Computed values

[rev-vdW-DF2] Hf2S7Se3Zr3 (P3m1), -3% biaxial strain in the (0001) plane: lattice parameter along the a axis = 3.563 Å, unit cell dimension c = 29.97 Å, mass per unit volume = 5.505 g/cm^3, mean NN distance = 2.561 Å, shortest Se–neighbor distance in the first coordination shell = 2.653 Å, largest Se–ligand distance in the first coordination shell = 2.677 Å
[MACE-MPA-0 (machine-learned potential)] Fe2HfMgPt2 (Imm2): enthalpy of formation = -0.52 eV atom⁻¹
[GFN1-xTB (tight binding)] ordered W0.75Mo0.25S2 (Imm2), +1.6% biaxial strain in the (010) plane, other dimensions held: me* = 0.73 m₀
[r2SCAN meta-GGA] MoSi3C4 (P3m1): enthalpy of formation = -0.04 eV atom⁻¹
[revPBE] WC-type MoP: density of states within about 0.2 eV of the Fermi energy = 0.413 states/eV per atom, Fermi-surface average of vF = 5.914 10⁵ m/s
[MACE-MPA-0 (machine-learned potential)] O4TaV (Cmmm), at 5 GPa: mean atomic volume = 11.2 Å3/atom
[SevenNet-0 (machine-learned potential)] GePbSn2 (Pmm2) (remark: without LO-TO splitting): highest Γ-point phonon frequency = 182 cm-1
[GGA-PBE] Sc2GaAl3N6 (C2/m): directionally averaged hole effective mass (harmonic mean) = 0.432 m₀
[r2SCANh] HfO6Si2 (C2): computed energy band gap = 6.59 eV
[optB88-vdW] ordered Si0.5Ge0.375Sn0.125 (P3m1): enthalpy of formation = 0.10 eV atom⁻¹
[PBE+D3] PbSnO2 (P4mm), -1% uniaxial strain along [001] (remark: without LO-TO splitting): highest Γ-point phonon frequency = 429 cm-1
[MACE-MPA-0 (machine-learned potential)] Al2NP (R-3m): Hill shear modulus = 35.35 GPa, E_Hill = 96.22 GPa, C11 = 146.3 GPa, C12 = 104.3 GPa, C13 = 74.85 GPa, C33 = 248.8 GPa